Rb4Ce3PuSe8 (space group R-3m) was studied in r2SCAN+rVV10, where its mean Rb Bader volume equals 28.9 Å^3, its mean Ce Bader volume equals 21.6 Å^3, its mean Pu Bader volume equals 22.3 Å^3 and its mean Se Bader volume equals 39.9 Å^3.
Sr4Pt3Ge (space group Pmm2, No. 25) was studied in r²SCAN, where its mean Sr Bader volume equals 20.7 Å^3, its mean Pt Bader volume equals 35.7 Å^3 and its mean Ge Bader volume equals 31.6 Å^3.